Calculations on neutral copper at an interstitial site in Al2GaP2As (space group Cm) (36-atom host supercell, chemical potentials taken from the elemental phases) with DFT-PBEsol (remark: doubtful) yield an E_f of 1.73 eV.
With vdW-DF-C09, we obtain for neutral copper at an interstitial site in Sn2ZrHfS8 (space group P2/m) (24-atom host supercell, chemical potentials taken from the elemental phases) (remark: doubtful: it includes the strain energy of another functional's geometry) an E_f of -0.53 eV.
With vdW-DF-cx, we obtain for a neutral Au vacancy in Mg4Au2Ag3 (space group P-3m1) (36-atom cell, from the pure elements) (remark: doubtful: it includes the strain energy of another functional's geometry) an E_f of 1.80 eV.
Calculations on a neutral Y-on-Sc antisite (site 2 of 5) in YSc5InN7 (space group R3m) (42-atom cell, from the pure elements) with DFT-PBEsol yield an E_f of 0.75 eV.
Calculations on a neutral indium-on-strontium antisite (next to 4 Au and 12 In) in In7AuSr2 (space group P4mm) (30-atom host supercell, chemical potentials taken from the elemental phases) with DFT-r2SCAN yield an E_f of 2.50 eV.
With PET-OMat-S (machine-learned potential), we obtain for a neutral vacancy on the iridium sublattice (site 1 of 2) in Ir3Mn (space group I4/mmm) (in the manganese-rich limit, using a cell of 32 atoms) an E_f of 2.11 eV.
Calculations on a neutral titanium-on-gallium antisite in Ga3Ir2Ti3 (space group P-62m) (24-atom host supercell, chemical potentials taken from the elemental phases) with DFT-HSE06 (remark: doubtful: it includes the strain energy of another functional's geometry) yield an E_f of 1.22 eV.
Calculations on a neutral cadmium-on-tellurium antisite (site 3 of 3) in Cd6Pb2Se5Te3 (space group P1) (32-atom host supercell, chemical potentials taken from the elemental phases) with DFT-r2SCAN yield an E_f of 2.68 eV.
Calculations on a neutral vacancy on the tellurium sublattice (site 2 of 2) in Te3Se4 (space group C2/m) (in the tellurium-rich limit, using a cell of 35 atoms) with r²SCAN+D3(BJ)-ATM (remark: doubtful: it includes the strain energy of another functional's geometry) yield an E_f of -0.36 eV.
Calculations on a neutral manganese-on-zinc antisite (site 2 of 2) in Zn2AuMn (space group I-4m2) (32-atom host supercell, chemical potentials taken from the elemental phases) with DFT-r2SCAN yield an E_f of 0.15 eV.
With DFT-HSE06, we obtain for a neutral native nitrogen interstitial in LaBaNO (space group Pmc21) (32-atom host supercell, chemical potentials taken from the elemental phases) an E_f of 0.43 eV.
With DFT-HSE06, we obtain for a neutral vacancy on the zinc sublattice in Zn4AgCa (space group F-43m) (24-atom host supercell, chemical potentials taken from the elemental phases) (remark: doubtful: it includes the strain energy of another functional's geometry) an E_f of 0.11 eV.